HfPt2Se5Te [P3m1], -1.6% biaxial strain in the (0001) plane | HSE06+D3(BJ) | computed E$_g$ (direct) 1.327 eV
RbSnSb [R3m], lattice fixed to that of RbSnAs | HSE12 | computed E$_g$ (direct) 1.844 eV
TaNbCo$_2$Si$_2$ [P$\bar{4}$m2], ε$_{biax}$ = +1.5% in the (001) plane, all other strains zero | WC | computed E$_g$ (direct) 1.260 eV
MgCd2HgS4 [I-42m], -1% biaxial strain in the (001) plane | HSE06 | computed E$_g$ (direct) 2.194 eV